| Formula | Space group | System | experiment | Theory | Work function [eV] |
|---|---|---|---|---|---|
| Ga11Se16(001) surface | No. 115 | - | - | r2SCAN | 4.76 |
| BaPd2Sb2 | P4/nmm | (112) surface | - | r2SCAN | 3.72 |
| Ta | Im-3m | (110) surface | work function 4.82 eV (bcc, single crystal, (110) face) | r2SCAN | 4.84 |
| HfZr4C4 | I4/m | (001) surface | - | r2SCAN | 3.48 |
| Ta3Nb | Fm-3m | (210) surface | - | r2SCAN+rVV10 | 4.17 |
| Ti3N2(11-26) surface | No. 167 | - | - | PBEsol | 3.29 |
| Nb4GaC3(10-10) surface | No. 194 | - | - | r2SCAN | 3.82 |
| YZrFe4(100) surface | No. 216 | - | - | r2SCAN | 3.54 |
| MgCoNi | Imma | (001) surface | - | r2SCAN | 4.01 |
| Ba4Te2I3(0001) surface | No. 164 | - | - | r2SCAN+rVV10 | 3.91 |
| Sc10Ge3Sb3(10-10) surface | No. 189 | - | - | r2SCAN | 4.21 |
| Sr5Hg2(201) surface | No. 15 | - | - | r2SCAN | 2.64 |
| Sc2In3Al(131) surface | No. 65 | - | - | r2SCAN | 4.09 |
| MnFe4Ga(021) surface | No. 2 | - | - | r2SCAN | 4.58 |
| LaNb2O6(40-3) surface | No. 12 | - | - | r2SCAN | 3.20 |
| Mg8In(10-1) surface | No. 12 | - | - | r2SCAN | 3.79 |
| W2Si(013) surface | No. 70 | - | - | r2SCAN+rVV10 | 4.69 |
| Nb2VC2(0001) surface | No. 166 | - | - | r2SCAN | 4.60 |
| L12 TiRh3(221) surface | - | - | - | r2SCAN | 4.40 |
| Ba2LaRh(001) surface | No. 129 | - | - | r2SCAN+rVV10 | 2.61 |
| TiCuGa2(211) surface | No. 123 | - | - | r2SCAN | 4.25 |
| Nd3Rh3Si(100) surface | No. 12 | - | - | r2SCAN | 2.79 |
| Mg6GaGe2 | Immm | (110) surface | - | r2SCAN+rVV10 | 3.60 |
| SrMgIn2(210) surface | No. 62 | - | - | r2SCAN+rVV10 | 3.50 |
| CuCr2Se4 | Fd-3m | (111) surface | - | r2SCAN | 4.83 |
| DyMnFe(011) surface | No. 74 | - | - | r2SCAN | 2.83 |
| Hf2Zr2C3 | C2/m | (201) surface | - | r2SCAN | 3.07 |
| LaPd5(10-13) surface | No. 191 | - | - | PBEsol | 4.35 |
| HfTa4Re5(111) surface | No. 123 | - | - | r2SCAN | 4.49 |
| LaMn2Ge2 | I4/mmm | (112) surface | - | r2SCAN | 3.97 |
| NaCl-type mercury polonide(100) surface | - | - | - | r2SCAN | 4.76 |
| Hf4Os5Al(111) surface | No. 123 | - | - | r2SCAN | 4.42 |